[r2SCAN+rVV10] FeCl2 (space group C2/m): theoretical density = 3.32 g/cm3, energy relative to competing phases = -96 meV/atom, cohesive energy = 3.66 eV atom⁻¹ [experiment: FeCl2 (R-3m): cohesive energy 3.47 eV per atom (heats of formation); FeCl2 (lawrencite, R-3m): density 3.16 g/cm³ (specific gravity)]
[r2SCAN+rVV10] LuAuSe2 (space group Pnma): theoretical density = 8.89 g/cm3, energy relative to competing phases = 78 meV/atom, cohesive energy = 4.71 eV atom⁻¹
[r2SCAN] VSe (space group P63/mmc): theoretical density = 5.86 g/cm3, energy relative to competing phases = -111 meV/atom, cohesive energy = 4.66 eV atom⁻¹
[r2SCAN+rVV10] FeMnKF6 (space group F-43m): theoretical density = 3.42 g/cm3, energy relative to competing phases = -11 meV/atom, cohesive energy = 4.51 eV atom⁻¹
[r2SCAN+rVV10] FeCl3 (space group Pnnm): theoretical density = 3.17 g/cm3, energy relative to competing phases = 33 meV/atom, cohesive energy = 3.34 eV atom⁻¹ [experiment: FeCl3 (R-3): cohesive energy 1180.8 kJ/mol (standard enthalpy of atomisation at 298 K); FeCl3 (hexagonal, R-3): density 2.9 g/cm³ (298 K)]
[r2SCAN] RbInH2 (space group I4/m): theoretical density = 2.90 g/cm3, energy relative to competing phases = 58 meV/atom, cohesive energy = 2.14 eV atom⁻¹
[r2SCAN+D4] La3SbO3F3 (space group R-3m): theoretical density = 5.96 g/cm3, energy relative to competing phases = 40 meV/atom
[r2SCAN+rVV10] Y2Li3As2P (space group R-3m): theoretical density = 4.24 g/cm3, energy relative to competing phases = 9 meV/atom, cohesive energy = 4.24 eV atom⁻¹